Calculations on a P_{i} center in tungstenite (tungsten disulphide) in P6_3/mmc, no. 194 with DD-RSH-CAM (remark: a lower state may be missing; this method missed its lab check on levels) yield an emission width at 300 K (electron capture at charge 0) of 0.16 eV.
Calculations on a Nb_{Hf} center in monoclinic hafnia in P2_1/c, no. 14 with HSE (remark: this method missed its lab check on levels) yield an emission width at 300 K (hole capture at charge 0) of 0.67 eV.
With DD-RSH-CAM, we obtain for a Ce_{Zn} center in indium gallium zinc oxide in R3m, no. 160 (remark: not checked against measurements) an emission width at 300 K (hole capture at charge +1) of 0.77 eV.
With DD-RSH-CAM, we obtain for a Cr_{Sc} center in ScAl7N8 in Cm, no. 8 (chemically ordered alloy) (remark: this method missed its lab check on levels) an emission width at 300 K (electron capture at charge +1) of 0.75 eV.
With HSE, we obtain for a Cr_{C} center in 4H-silicon carbide (site 2a, first coordination shell 4 × Si, average site–Si distance 1.89 Å) (remark: this method missed its lab check on levels) an emission width at 300 K (hole capture at charge 0) of 0.45 eV.
With DD-RSH-CAM, we obtain for interstitial Ti in zinc-blende CdS in F-43m (remark: a lower state may be missing; this method missed its lab check on levels) an emission width at 300 K (electron capture at charge +3) of 0.46 eV.
Calculations on a Re_{Si} center in α-quartz silicon dioxide in P3_221, no. 154 with DD-RSH-CAM yield an emission width at 300 K (hole capture at charge 0) of 0.89 eV.
With HSE, we obtain for a Re_{Mg} center in magnesia an emission width at 300 K (hole capture at charge +1) of 0.75 eV.